DFT results

TM gives Ta$_{4}$VMn$_{5}$ (P4/mmm) (+2% biaxial strain in the (001) plane, other dimensions held) an electronic DOS in a window of about ±0.2 eV centered on the Fermi energy of 0.298 states/eV per atom.